DFT results

[PBEsol] (101)-oriented Ag₅HfMg₄ surface (P4/mmm), slab thickness = 6.3 Å: DOS within ~0.2 eV of EF = 0.526 states/eV per atom
[PBEsol] GeIr₂LaSn (P4/nmm), Al replacing Ge, substituted fraction x = 1/8: energy of substitution = -0.02 eV
[PBEsol] (101̄0)-oriented AgAu₂CaZn₂ surface (P3̄m1), slab thickness = 7.7 Å (remark: doubtful): DOS within ~0.2 eV of EF = 0.302 states/eV per atom
[HISS] (100)-oriented N₃Ti₄ surface (I4/mmm), slab thickness = 6.3 Å: DOS within ~0.2 eV of EF = 0.320 states/eV per atom
[LDA] AsTe₂Y₃ (P3̄m1), Sc replacing Y (next to 3 As and 3 Te), substituted fraction x = 1/12 (remark: doubtful: it includes the strain energy of another functional's geometry): energy of substitution = 0.53 eV
[HSE06] (001)-oriented FeZn₂ surface (I4₁/amd), slab thickness = 10.9 Å (remark: doubtful: it includes the strain energy of another functional's geometry): γ_surf = 1.55 J m⁻²
[GAM] Sr2Sb2O7 (Imma), neutral Sb vacancy (site 1 of 2), 44-atom cell, from the pure elements (remark: doubtful: it includes the strain energy of another functional's geometry): energy of formation = 13.09 eV
[r2SCAN] Hf₄PdPt (P4/mmm), Zn replacing Pt, substituted fraction x = 1/4: DOS within ~0.4 eV of EF = 0.604 states/eV per atom
[r2SCAN] beta-gallium sesquiselenide (Cc), Rh replacing Ga (site 1 of 2), with 25% rhodium: unit-cell parameter a = 6.527 Å, b lattice parameter = 11.92 Å, unit cell dimension c = 6.542 Å, average nearest-neighbor distance at the 4-coordinate dopant site = 2.396 Å, relative change in volume per atom = -3.309 %
[r2SCAN] Hf2MoFe3 (R-3m), neutral Mo vacancy, 24-atom cell, from the pure elements (remark: not the ground state): energy of formation = 2.44 eV
[r2SCAN+rVV10] TiAl3-type InPd₃ (I4/mmm), Ni replacing Pd (site 1 of 2), substituted fraction x = 1/24: energy of substitution = 0.70 eV
[r2SCAN+rVV10] AgCo₂Zn₉ (P4/mmm), neutral Ag-on-Co antisite, 48-atom supercell, referenced to the pure elements: energy of formation = 0.13 eV